DFT results

* interstitial F at the asymmetric 70° grain boundary (10 -6 -4 1)/(8 -6 -2 -9) in hcp Ru, site ranked 1 of 79 from the most stable by a learned potential, 0.99 solute atoms per nm²: r²SCAN + Landauer transport (remark: this method missed its lab check on pure metals' clean boundaries; the solute changed the boundary's structure) solute-induced increase in specific grain boundary resistance 0.003 fΩ m², resistance-area product 0.763 fΩ m², mean electron reflection probability for incidence from the (10 -6 -4 1) grain 51.7 %, mean electron reflection probability for incidence from the (8 -6 -2 -9) grain 57.5 %, Landauer conductance per unit cross-sectional area 0.7159 ×10¹⁵ S/m²
* Si at the Σ5 (310)[001] symmetric tilt grain boundary in fcc Cu, substituting for Cu, 1.24 solute atoms per nm²: PBEsol + Landauer transport (remark: the same calculation in r2SCAN missed its lab check on pure metals' clean boundaries; may not be converged) solute-induced increase in specific grain boundary resistance 0.033 fΩ m², resistance-area product 0.184 fΩ m², mean probability of electron backscattering at the interface 17.4 %, Landauer conductance per unit cross-sectional area 0.9482 ×10¹⁵ S/m²
* C in the Σ11 (113) symmetric grain boundary with a [1-10] tilt axis in bcc Mo, interstitial, 1.01 solute atoms per nm²: LAK + Landauer transport (remark: the same calculation in r2SCAN missed its lab check on pure metals' clean boundaries; may not be converged) solute-induced increase in specific grain boundary resistance -0.034 fΩ m², resistance-area product 0.876 fΩ m², mean probability of electron backscattering at the interface 50.7 %, Landauer conductance per unit cross-sectional area 0.5790 ×10¹⁵ S/m²
* F occupying an interstitial site at the CsCl-type NiAl Σ5 (310)/[001] symmetric tilt grain boundary, 1.29 solute atoms per nm²: PBEsol + Landauer transport (remark: the same calculation in r2SCAN missed its lab check on pure metals' clean boundaries) solute-induced increase in specific grain boundary resistance 0.083 fΩ m², resistance-area product 0.639 fΩ m², mean probability of electron backscattering at the interface 39.1 %, Landauer conductance per unit cross-sectional area 0.6126 ×10¹⁵ S/m²